{"compound": "GaInP₂", "space_group": "P3m1", "method": "GW (G0W0 from PBE)", "theoretical VBM–CBM gap [eV]": 1.37, "experimental value": "Ga0.5In0.5P (alloy, F-43m): band gap = 1.9 eV (298 K, direct, disordered, lattice-matched to GaAs, spectroscopic ellipsometry)"}
{"compound": "ScB₇N₈", "space_group": "Cmm2", "method": "PBE+D3(BJ)", "V/N [Å³/atom]": 9.4}